Computed values

Within an optimally tuned hybrid with spin-orbit coupling, Sr2Ag2ZrS5 (space group C2/m, monoclinic) is found to have a calculated bandgap of 1.58 eV.

Within derived from a search for surface states (r2SCAN), yttrium orthovanadate (space group I41/amd, tetragonal) is found to have a semi-local surface gap normalised to the bulk value, E_g,surf/E_g,bulk of 89 %.

Within r²SCAN, ReAl(0 0 1) surface (space group P4/nmm, tetragonal) is found to have a work function φ of 2.60 eV.

Within r2SCAN+rVV10, Sr3Ga2O6 (space group I4/mmm, tetragonal) is found to have a CBM effective mass of 0.41 m0.